Calculated properties

Li5IrO4 (space group C2/m) by WC -> magnetic moment 0.20 Bohr magnetons per atom
Ni₇Pd₂ (space group P-62m, hexagonal) by MGGAC -> magnetic moment 0.66 Bohr magnetons per atom
Sr₂TiRuO₆ (space group Fm-3m, cubic) by DFT (r2SCAN) -> magnetic moment 0.20 Bohr magnetons per atom
FeIr₄Mg₃ (space group P4/mmm, tetragonal) by DFT (r2SCAN) -> magnetic moment 0.48 Bohr magnetons per atom